Calculated properties

crystal & symmetry & theory & average partial charge on strontium by Bader partitioning [e] & average partial charge on iridium by Bader partitioning [e] & average partial charge on boron by Bader partitioning [e] & average partial charge on nitrogen by Bader partitioning [e] \\
\hline
SrIrBN & P4/nmm & r²SCAN & 1.49 & -0.50 & 1.07 & -2.06 \\